1. MgBeSnPbP4 [I-4]: LDA (remark: doubtful: it includes the strain energy of another functional's geometry) energy relative to the composition-weighted average of MgBeSn2P4 and MgBePb2P4 in their I-4 forms 5.939 meV/atom